First-principles data

* 1T-hafnium disulfide, Ir incorporated on the Hf sublattice, in the growth that favours it most, with chemical potentials relative to the elements of -0.39 eV for Ir and -4.21 eV for Hf: r2SCAN+rVV10 with HSE06 band edges (remark: not checked against measurements) ΔE_f(q = -1) with the Fermi energy at the VBM 1.96 eV, defect formation energy at mid-gap 1.04 eV